DFT results

Task: estimate the vdW-DF-C09 result for Ru6CuRhAl16 (space group C2/m) (remark: doubtful: it includes the strain energy of another functional's geometry).
Answer: energy of mixing from Ru3CuAl8 and Ru3RhAl8 in the Immm structure -3.448 meV/atom